## cubic CuGa₂ in Fm3̄m
r²SCAN results
formation energy from the elements: -0.10 eV atom⁻¹

## TaMnB in Pmma
r²SCAN results
magnetic moment per atom: 0.10 μB per atom

## triclinic KMg₂FeAlSi₃O₁₂ in P1
r2SCAN+U results
theoretical bandgap: 1.74 eV

## tetragonal NbV₂Al₄ in I4/mmm
r²SCAN results
magnetic moment per atom: 0.00 μB per atom

## TiAgAu2 in P4/mmm
r²SCAN results
unscreened Drude plasma frequency ħω_p: 5.66 eV
smallest principal value of unscreened ħω_p: 5.21 eV
lowest volume plasmon energy Ep: 10.29 eV
−ε′/ε″ (633 nm): 0.53
opaque-surface solar absorptance α_sol: 36 %
visible light transmittance of a 10 nm film: 33 %

## tetragonal Ni₅Pd₃ in P4/mmm
r²SCAN results
real part of the dielectric constant at a wavelength of 633 nm: -15
imaginary part of the dielectric function at 633 nm: 18

## rhombohedral Ca₂RhIr₃ in R3̄m, iridium-193 Mössbauer spectra
r²SCAN results
isomer shift at Ir nuclei with respect to a metallic Ir absorber: 1.50 mm/s

## orthorhombic Ce₄N₂Te₃ in Pnma
r2SCAN+rVV10 results
shortest Ce–N distance: 2.29 Å
shortest Ce–Te distance: 3.12 Å

## orthorhombic Co₂NiSi₂ in Pmma
r²SCAN results
reflectivity for light of wavelength 450 nm: 42 %
reflectivity for light of wavelength 550 nm: 52 %
reflectivity for light of wavelength 633 nm: 58 %
reflectivity for light of wavelength 650 nm: 59 %

## monoclinic Na₃Ag₃CuF₈ in C2/m
r²SCAN results
local magnetic moment on Cu: 0.77 Bohr magnetons

## Y2AgAu in P4/mmm
r²SCAN results
imaginary dielectric function ε2 (interband only) at 3 eV: 5.7
imaginary dielectric function ε2 (interband only) at 5 eV: 5.4

## monoclinic AgVCl₅ in C2/c
r2SCAN+U+rVV10 results
electron DOS effective mass: 2.9 m₀
effective conduction band density of states (300 K): 1.3e+20 cm^-3
separation between the lowest conduction band and the next one of the same spin: 0.05 eV
energy distance to the bottom of the conduction band of opposite spin: 0.94 eV
hole effective mass mh*: 2.0 m₀
valence-band density-of-states effective mass: 3.3 m₀

## rhombohedral Ca₃Au₄In in R3̄m
r²SCAN results
Ca 3d projected DOS at the Fermi level (states/eV per Ca atom): 0.39
Au 5d projected DOS at the Fermi level (states/eV per Au atom): 0.045
In 5s projected DOS at the Fermi level (states/eV per In atom): 0.037
In 5p projected DOS at the Fermi level (states/eV per In atom): 0.77

## Sc4Ir3Ga in P4/mmm
r²SCAN results
occupation n_4p per Ga atom: 2.6
normalized first moment of the occupied Ga 4p projected density of states about EF: -2.81 eV

## monoclinic Ba₄Au₂O in P2₁/m
r²SCAN results
formation energy from the elements: -1.23 eV atom⁻¹

## KVI4 in P-1
r2SCAN+U+rVV10 results
effective mass of electrons in the layer plane: 9.3 m₀
electron DOS effective mass: 11 m₀
effective conduction band density of states (300 K): 8.8e+20 cm^-3
separation between the lowest conduction band and the next one of the same spin: 0.83 eV
hole effective mass mh*: 1.2 m₀
effective mass of holes within the layers: 0.90 m₀